EI fragmentation Ge(SH)2 + e⁻ → [SH]⁺ + Ge(SH) + 2e⁻ (gas phase) by PBE0-D3(BJ)//ωB97X-D3(BJ) (remark: not checked against measurements) → thermochemical threshold E_th(0 K) 13.63 eV
the gas-phase dissociative ionization e⁻ + SiH2(OEt)2 → SiH2(OEt) + OEt⁺ (rearranged) + 2 e⁻ by PBE0-D3(BJ)//ωB97X-D3(BJ) (remark: not checked against measurements) → thermochemical threshold E_th(0 K) 11.11 eV
electron-attachment-induced C2H4 loss from gas-phase Fe(C2H4)(CO)4 giving Fe(CO)4⁻ by ωB97M-V//ωB97X-D3(BJ) (remark: not checked against measurements; the double hybrid and the other functionals disagree) → thermochemical threshold E_th(0 K) -0.82 eV
electron-induced loss of a singly charged chlorine cation from gas-phase MoCl2(CO)2 leaving neutral MoCl(CO)2 and 2 free electrons by PBE0-D3(BJ)//ωB97X-D3(BJ) (remark: not checked against measurements; a ground state's spin is unsure) → thermochemical threshold E_th(0 K) 16.99 eV
gas-phase dissociative ionization e⁻ + ZrCpMe3 → ZrCpMe2 + CH3⁺ + 2 e⁻ by r2SCAN-D4//ωB97X-D3(BJ) (remark: not checked against measurements) → thermochemical threshold E_th(0 K) 13.04 eV
gas-phase dissociative ionization e⁻ + Hf(NH2)(NMe2)2 → Hf(NMe2)2⁺ + NH2 + 2 e⁻ by PBE0-D3(BJ)//ωB97X-D3(BJ) (remark: not checked against measurements) → thermochemical threshold E_th(0 K) 9.94 eV
gas-phase dissociative electron attachment e⁻ + CoMe(CO)2 → Co(CO)2⁻ + CH3 by r2SCAN-D4//ωB97X-D3(BJ) (remark: not checked against measurements; a ground state's spin is unsure) → thermochemical threshold E_th(0 K) 0.75 eV
the gas-phase dissociative electron attachment e⁻ + MoSCl2 → MoSCl + Cl⁻ by B2GP-PLYP-D3(BJ)//ωB97X-D3(BJ) (remark: not checked against measurements; spin-contaminated) → thermochemical threshold E_th(0 K) 0.71 eV
electron-attachment-induced CF3 loss from gas-phase SnH(CF3) giving SnH⁻ by B2GP-PLYP-D3(BJ)//ωB97X-D3(BJ) (remark: not checked against measurements) → thermochemical threshold E_th(0 K) 1.23 eV
gas-phase dissociative ionization e⁻ + GaCl2(NMe2) → GaCl2 + NMe2⁺ + 2 e⁻ by PBE0-D3(BJ)//ωB97X-D3(BJ) (remark: not checked against measurements; a ground state's spin is unsure; the ion is taken intact, though it has a lower isomer) → thermochemical threshold E_th(0 K) 11.69 eV
the gas-phase ion-pair formation e⁻ + VO(OH)2 → VO(OH)⁺ + OH⁻ + e⁻ by CCSD(T)//ωB97X-D3(BJ) (remark: not checked against measurements; some of this molecule's thresholds have a large triples correction) → thermochemical threshold E_th(0 K) 11.14 eV
gas-phase dissociative ionization e⁻ + TiCpMe3 → TiMe3⁺ + Cp + 2 e⁻ by B2GP-PLYP-D3(BJ)//ωB97X-D3(BJ) (remark: not checked against measurements) → thermochemical threshold E_th(0 K) 10.89 eV
the gas-phase dissociative ionization e⁻ + SiF3(OSiMe3) → SiF2(OSiMe3) + F⁺ + 2 e⁻ by PBE0-D3(BJ)//ωB97X-D3(BJ) (remark: not checked against measurements) → thermochemical threshold E_th(0 K) 24.22 eV
electron-impact cracking of TiCl4(CO) gas to TiCl4⁺ + CO + 2e⁻ by PBE0-D3(BJ)//ωB97X-D3(BJ) (remark: not checked against measurements) → thermochemical threshold E_th(0 K) 11.19 eV
gas-phase dissociative ionization e⁻ + Ti(vinyl)4 → Ti(vinyl)3 + C2H3⁺ + 2 e⁻ by ωB97M-V//ωB97X-D3(BJ) (remark: not checked against measurements) → thermochemical threshold E_th(0 K) 10.96 eV
gas-phase ion-pair formation e⁻ + SiBr(OMe)2 → SiBr(OMe)⁻ + OCH3⁺ (rearranged) + e⁻ by r2SCAN-D4//ωB97X-D3(BJ) (remark: not checked against measurements) → thermochemical threshold E_th(0 K) 9.64 eV
the gas-phase dissociative ionization e⁻ + Ir(acac)(cod) → Ir(cod)⁺ + acac + 2 e⁻, acac: acetylacetonato, cod: 1,5-cyclooctadiene by B2GP-PLYP-D3(BJ)//ωB97X-D3(BJ) (remark: not checked against measurements) → thermochemical threshold E_th(0 K) 11.12 eV
gas-phase dissociative electron attachment e⁻ + 1-C4F8 → CF2CFCF2CF2⁻ + F, parent molecule: octafluoro-1-butene by B2GP-PLYP-D3(BJ)//ωB97X-D3(BJ) (remark: not checked against measurements) → thermochemical threshold E_th(0 K) 3.35 eV
the gas-phase ion-pair formation e⁻ + SbFCl → SbCl⁺ + F⁻ + e⁻ by r2SCAN-D4//ωB97X-D3(BJ) (remark: not checked against measurements) → thermochemical threshold E_th(0 K) 9.57 eV
gas-phase dissociative electron attachment e⁻ + SiMe(NH2) → Si(NH2) + CH3⁻ by CCSD(T)//ωB97X-D3(BJ) (remark: not checked against measurements) → thermochemical threshold E_th(0 K) 3.04 eV
the gas-phase dissociative electron attachment e⁻ + MoOFCl → MoOF⁻ + Cl by ωB97M-V//ωB97X-D3(BJ) (remark: not checked against measurements) → thermochemical threshold E_th(0 K) 2.99 eV
EI fragmentation TiF4(C2H4) + e⁻ → [C2H4]⁺ + TiF4 + 2e⁻ (gas phase) by PBE0-D3(BJ)//ωB97X-D3(BJ) (remark: not checked against measurements) → thermochemical threshold E_th(0 K) 10.35 eV
gas-phase dissociative electron attachment e⁻ + FeCpEt(CO) → FeCp(CO)⁻ + C2H5 by r2SCAN-D4//ωB97X-D3(BJ) (remark: not checked against measurements; a ground state's spin is unsure) → thermochemical threshold E_th(0 K) 1.07 eV
gas-phase dissociative ionization e⁻ + Co(CO)(NO)(SMe2) → Co(NO)(SMe2) + CO⁺ + 2 e⁻ by ωB97M-V//ωB97X-D3(BJ) (remark: not checked against measurements; spin-contaminated) → thermochemical threshold E_th(0 K) 15.51 eV